Calculated properties

Q: What does rVV10 give for Li2PbGeTe2SSe (space group Cm, No. 8) (remark: doubtful: it includes the strain energy of another functional's geometry)?
A: The energy relative to the composition-weighted average of Li2PbGeS3Se and Li2PbGeTe3Se in their Cm forms is 13.04 meV atom⁻¹.